{"compound": "Ba6Mg7F26", "space_group": "Immm", "method": "HSE06", "ε∞": 2.21, "refr. index": 1.49, "birefringence magnitude": 0.008, "sub-gap reflectivity R": 0.038, "electronic polarizability [Å³ per formula unit]": 36.5}
{"compound": "perovskite copper selenite", "method": "HSE06", "ε∞": 4.26, "refr. index": 2.06, "birefringence magnitude": 0.168, "sub-gap reflectivity R": 0.120, "electronic polarizability [Å³ per formula unit]": 7.32}